We ran LAK on r2SCAN geometries on a Zn atom (neighbours O at 1.92, 1.95 and 1.98 Å; H at 1.74 Å; nearest metal In at 3.21 Å; 1.74 Å from the defect) at an O vacancy holding two H (charge 0; as two H on metals; the missing O was bonded to 3 In and 1 Zn; nearest metals In at 2.0 Å, In at 2.5 Å, Zn at 2.5 Å, In at 2.7 Å and In at 2.8 Å) in amorphous indium gallium zinc oxide with an atomic ratio of In:Ga:Zn = 5:1:3 (remark: such values missed their lab check; a learned potential made the glass; includes a lasting rearrangement of the glass; the sign means little, as η is near 1) and found that its ⁶⁷Zn quadrupolar coupling constant C_Q is -15.1 MHz and its electric field gradient asymmetry parameter is 0.86.
We ran r²SCAN on a Zn atom (bonded to 4 O; 2.14 Å from the defect) at an O vacancy (charge +2; the missing O was bonded to 2 Ga and 2 Zn; nearest metals Zn at 2.1 Å, Ga at 2.3 Å, Ga at 2.4 Å, Zn at 2.4 Å and Ga at 2.9 Å) in a-InGaZnO4 at a low density of 5.53 g/cm³ (remark: such values missed their lab check; a learned potential made the glass) and found that its ⁶⁷Zn quadrupolar coupling constant C_Q is -17.3 MHz and its electric field gradient asymmetry parameter is 0.68.
We ran LAK on r2SCAN geometries on a Zn atom (bonded to 4 O; 2.97 Å from the defect) at interstitial H (charge +1; as a hydroxyl; nearest metals Zn at 2.4 Å, Zn at 2.6 Å, In at 2.7 Å, In at 2.9 Å and Zn at 3.0 Å) in amorphous indium gallium zinc oxide with an atomic ratio of In:Ga:Zn = 5:1:6 (remark: such values missed their lab check; a learned potential made the glass) and found that its ⁶⁷Zn quadrupolar coupling constant C_Q is 31.6 MHz.
We ran LAK on r2SCAN geometries on a Zn atom (bonded to 4 O at 1.90 to 2.09 Å) in amorphous indium gallium zinc oxide with an atomic ratio of In:Ga:Zn = 4:2:3 (defect-free, quenched sample 5) (remark: such values missed their lab check; a learned potential made the glass) and found that its ⁶⁷Zn quadrupolar coupling constant C_Q is -32.7 MHz.